Simulation summary

1. CuAl5 [Pmmm]: hybrid DFT (HSE06) (remark: doubtful: it includes the strain energy of another functional's geometry) enthalpy of formation -0.03 eV/atom
2. Co2NiZr2 [Immm, orthorhombic]: PET-OMat-S (machine-learned potential) enthalpy of formation -0.34 eV/atom
3. LaS4Sc3 [Pm-3m, cubic]: hybrid DFT (HSE06) enthalpy of formation -1.95 eV/atom
4. B2Ir2Sr [Fddd, orthorhombic]: rMS-RPBEl enthalpy of formation -0.54 eV/atom
5. Sc2LaBiO6 [Cc]: MACE-MPA-0 (machine-learned potential) enthalpy of formation -3.08 eV/atom
6. AgF4La [P4/mmm, tetragonal]: DFT (PBEsol) enthalpy of formation -3.04 eV/atom
7. Bi3O2SbTe4 [Cm, monoclinic]: DFT (PBEsol) enthalpy of formation -0.45 eV/atom
8. CoLa2Si [R3m, rhombohedral]: BEEF-vdW enthalpy of formation -0.46 eV/atom